Computed values

Crystal & Symmetry & Case & Functional & Remark & Result \\
\hline
pristine NiAl(110) & - & surface Al atom (bonded to 6 Ni and 3 Al, and to N of the adsorbate; 0.2 Å above the adsorbate-free surface's top heavy atom) beside intact adsorbed SiH2(NMe2)2, surface concentration Γ = 1.08 nm⁻² & RPBE ΔSCF on r2SCAN+rVV10 geometries & its lab check passed, but had no case like this; its calibration, in a metal, may not carry over & Al 2p3/2 binding energy (referenced to the Fermi level, calibrated to one measured line) 72.89 eV \\
tetragonal (P42/nmc) HfO2:Sc,F with Sc at a cation-site fraction of 3.12% and F at an anion-site fraction of 1.56% & - & σ = 0, single SQS configuration, Hf31ScO63F & DFT-r2SCAN & the same calculation in r2SCAN+rVV10 missed its lab check; the tetragonal cell is distorted, and is tetragonal only on average; linear only in small fields; functionals disagree widely & direction-averaged clamped-strain static permittivity 29.2; minimum principal value of the static relative permittivity tensor at fixed strain 18.6; intermediate principal value of the clamped static dielectric tensor 33.1; largest principal static dielectric constant at fixed strain 35.8 \\
dissociation of adsorbed CH3CH into adsorbed CH3 and CH on the Al-terminated RuAl(100) surface & - & - & rev-vdW-DF2 & - & stretched C–C distance of the dissociating bond in the transition state 2.17 Å; magnitude of the TS imaginary frequency with the slab atoms held fixed 425 cm⁻¹; q_Bader(ads) at the TS -1.64 e; ΔE_ZPE‡ for the forward reaction -0.09 eV \\
a-SiO2 (4.1 OH/nm²) & - & reaction O-[C3H9Si]* + Ru(EtCp)2 → O-Ru(EtCp)* + [C3H9Si]EtCp (Ru(EtCp)2 = bis(ethylcyclopentadienyl)ruthenium) at a full inhibitor layer of hexamethyldisilazane (bound by SiMe3(NHSiMe3) + H* → SiC3H9* + SiC3H11N; 2.8 per nm²), less one molecule per cell,, 1.45 nm² surface unit cell, gas-phase pressure of 10 Pa & transition-state theory on optB88-vdW//r2SCAN+rVV10 & not checked against measurements; a higher saddle may lie on the way; from a constrained structure, not a true saddle; one patch of a glass that a learned potential made; the separated products may be too high; the slab has a lower form; with estimated vibrations & log10 of the net turnover frequency in s⁻¹ at 150 °C, neglecting competing reactions -37.2; log10 of the net turnover frequency in s⁻¹ at 250 °C, neglecting competing reactions -30.7; log10 of the net turnover frequency in s⁻¹ at 350 °C, neglecting competing reactions -26.3 \\
amorphous indium gallium oxide with an atomic In:Ga ratio of 1:2 & - & In atom (bonded to 5 O; 2.75 Å from the defect) at an O vacancy holding two H (charge 0; as two H on metals; the missing O was bonded to 1 In and 2 Ga; nearest metals Ga at 1.9 Å, In at 2.4 Å, In at 3.1 Å, Ga at 3.3 Å and Ga at 3.4 Å) & DFT-r2SCAN & such values missed their lab check, which had only other elements; a learned potential made the glass; includes a lasting rearrangement of the glass & ¹¹⁵In quadrupolar coupling constant C_Q 103 MHz; η (EFG) 0.87 \\
fourth intermediate in the aqueous cleavage of the Si-N bond of Si(NH2)2F-NHSiH3 (a cluster model of silicon nitride) by NH2OH (by its O) & - & 3 further explicit waters, etchant at 1 mol/L, associative path; at this point: adduct & ωB97M-V/SMD//B3LYP-D4 & - & WBI(Si–N_leaving) 0.79; IAO charge on the central Si atom 1.83 e; net atomic charge of the leaving N from IAO population analysis -1.19 e; Wiberg bond index of the newly formed Si–O bond 0.79 \\
Br transfer from adsorbed TiBr4 to the Si/Ti-terminated C54-TiSi2(131) surface (unit cell with a < b < c) to give TiBr3* and Br* & - & - & optB88-vdW//rev-vdW-DF2 & the same calculation in rev-vdW-DF2 missed its lab check; it probably has a faster way to split & activation energy from the adsorbed reactant 0.21 eV; transition-state energy referenced to the vapour-phase reactant -3.30 eV \\
cleavage of the Si-N bond in Si(NHSiH3)2(OH)-NHSiH3 (Si3N4 cluster model) by aqueous HF in the presence of acetic acid & - & associative route in 1 M pre-associated etchant with 3 extra explicit solvent waters & LC-ωPBE-D3(BJ)/SMD//B3LYP-D4 & this method missed its lab check; the change with temperature is unreliable; ωB97M-V's Si-N barriers are far below those from measured etch rates & lg(k/s⁻¹) per bond from Eyring theory at 80 °C and c(preassociated etchant) = 1 mol/L 5.8 \\
gaseous CHCNH2 & - & - & PBE0-D3(BJ) & - & C-H bond length 1.06 Å; C-C distance 1.20 Å; C-N bond length 1.34 Å; N-H bond length 1.01 Å \\
gas-phase reaction SiH3CH2CHCH2 → CH2CCH2 + SiH4 & - & - & RPBE//PBE0-D3(BJ) & not checked against measurements & 298 K enthalpy of reaction 123.2 kJ mol⁻¹ \\
amorphous InGaZnO_x (In/Ga/Zn molar ratio 2/2/1) & - & O atom (bonded to 1 In, 1 Ga and 2 Zn; 3.29 Å from the defect) at interstitial H (charge -1; as a hydroxyl; nearest metals Zn at 2.5 Å, Ga at 2.5 Å, In at 2.8 Å, Zn at 2.8 Å and In at 3.0 Å) & LAK on r2SCAN geometries & such values missed their lab check; a learned potential made the glass; metals trap two of the electrons, and in HSE06 such forms are almost never as stable as charge +1 & ¹⁷O NMR quadrupolar coupling parameter C_Q -3.18 MHz \\
isolated system of one neutral beryllium atom and one neutral iridium atom & - & lowest-energy electronic state found & scalar-relativistic r2SCAN & - & highest occupied molecular orbital energy at a separation of 1 Å -4.89 eV; highest occupied molecular orbital energy at a separation of 1.1 Å -5.27 eV; highest occupied molecular orbital energy at a separation of 1.2 Å -5.20 eV; highest occupied molecular orbital energy at a separation of 1.3 Å -5.67 eV; highest occupied molecular orbital energy at a separation of 1.4 Å -5.41 eV; highest occupied molecular orbital energy at a separation of 1.5 Å -5.21 eV \\
a-Al2O3 (7.2 OH/nm²) & - & Mo(CO)6 adsorbed on a full inhibitor layer of 1,2,4-triazole (bound by triazole + OH* → C2H2N3* + H2O; 2.7 per nm²), less one molecule per cell,, in-plane cell area 1.11 nm² & transition-state theory on rev-vdW-DF2//r2SCAN+rVV10 & not checked against measurements; one patch of a glass that a learned potential made; the slab has a lower form; with estimated vibrations & Arrhenius Ea for molecular desorption at 250 °C 0.36 eV; lg(k_des/s⁻¹), molecular desorption, T = 150 °C 12.1; lg(k_des/s⁻¹), molecular desorption, T = 250 °C 13.0 \\
model of the nitrided SiO2–4H-SiC(11-20) interface & - & Si atom (bonded to 4 O at 1.61 to 1.62 Å; 5.6 Å into the amorphous SiO2 from the interface) in a stack & PBEsol ΔSCF on HSE06 geometries & atoms' shifts narrowly missed their lab check; one small model of the interface; the frozen core made Si's shifts 12% too large in test molecules; includes this model's interface dipole & Si 2p XPS peak shift toward higher binding energy from the average position inside the 4H-SiC 2.52 eV; Si 2p ΔBE (initial state only, vs. 4H-SiC interior average) 0.92 eV; core-hole screening contribution to the Si 2p shift with respect to the average line in the interior of the 4H-SiC 1.60 eV \\
the gas-phase reaction BCl2(NMe2) → BCl2 + NMe2 & - & - & ωB97M(2)//PBE0-D3(BJ) & not checked against measurements & bond-breaking enthalpy at 298 K 531.5 kJ mol⁻¹ \\
bare TiN(100) & - & reaction [C2H3O2]* + WF6 → F* + [C2H3O2]WF5* at a full inhibitor layer of acetic acid (bound by AcOH → C2H3O2* + ½ H2; 5.6 per nm²), 1.78 nm² cell, gas at 10 Pa & transition-state theory on r2SCAN+rVV10 & not checked against measurements; an unconfirmed saddle; its electronic state is in doubt; the adsorbed precursor is ionized, so this holds only at about one per cell; with estimated vibrations & log10 of the attempt frequency for reaction from the adsorbed state in s⁻¹ at 400 °C 10.9; common logarithm of the forward reaction rate coefficient (per second, from the adsorbed state) at 400 °C 6.4 \\
freestanding Hf0.5Zr0.5O2 membrane with (100) faces and 8 cation layers, derived from the monoclinic P21/c polymorph & - & plane-by-plane Hf/Zr ordering, uncovered surfaces & r2SCAN+rVV10 & the same calculation in HSE06 missed its lab check; the k-mesh can miss a band edge & bulk-referenced ionization potential (average of the two surfaces) 7.82 eV \\
one Cd atom on free-standing graphene with a divacancy whose 4 rim atoms are replaced by O & - & where it lands & r2SCAN+rVV10 & this method missed its lab check & vertical distance from the sheet midplane 2.85 Å \\
tetragonal Rh3P2 & P-4m2 & - & RPBE//rev-vdW-DF2 & not checked against measurements; has imaginary modes & formation free energy at 200 °C with harmonic phonons, referenced to solid Rh and black phosphorus -0.689 eV/atom; formation free energy at 300 °C with harmonic phonons, referenced to solid Rh and black phosphorus -0.692 eV/atom; formation free energy at 400 °C with harmonic phonons, referenced to solid Rh and black phosphorus -0.694 eV/atom \\
isolated system of one neutral sulfur atom and one neutral germanium atom & - & projectile: Ge, target: S at rest, energy: lab frame, scattering: classical, potential: repulsive part, state: lowest found & scalar-relativistic r2SCAN & not checked against measurements & −(1/N)(dE/dx)_n at E = 327 eV 465 eV Å²; −(1/N)(dE/dx)_n at E = 980 eV 812 eV Å²; −(1/N)(dE/dx)_n at E = 3265 eV 1390 eV Å²; −(1/N)(dE/dx)_n at E = 9796 eV 1980 eV Å² \\
reaction H2* + O* → OH* + H* on Mo(110) & - & - & r2SCAN+rVV10//rev-vdW-DF2 & not checked against measurements & ΔE of reaction with adsorbates at infinite separation 0.04 eV \\
monoclinic HfO2 & - & Ni-on-Hf substitution (NiHf), charge +2, spin 1, about C1 symmetry, nucleus: O with 3 Hf at 2.06 to 2.12 Å, 4.67 Å from the atom with the most spin & r2SCAN on HSE06 geometries & a lower, rearranged state exists; in a test radical the isotropic part was over 25% off the all-electron value & isotropic hyperfine interaction with the oxygen-17 nucleus -8.99 MHz; ¹⁷O axial hyperfine parameter b with A∥ = a + 2b -9.00 MHz \\
near-interface oxygen vacancy in a-HfO2/a-In3GaZn2O8 & - & 1.2 Å into the amorphous In3GaZn2O8 from interface 1, total charge +1, reaction: H in the O vacancy → the vacancy + H on a nearby anion & HISS + transition-state theory with a kT/h prefactor & one path at one site in one model; not checked against measurements & log10 of the ZPE-corrected forward rate constant in s⁻¹ at 125 °C -0.2; log10 of the ZPE-corrected forward rate constant in s⁻¹ at 400 °C 5.4 \\
Pca2₁ HfO2 with 3.12% Ca on cation sites, compensated by vacancies on 1.56% of O sites & - & (111) film, εxx = εyy = -1%, single SQS cell (Hf31CaO63) & DFT-PBEsol & not checked against measurements & unit-cell parameter a 5.209 Å; lattice parameter b 5.006 Å; unit-cell parameter c 5.046 Å \\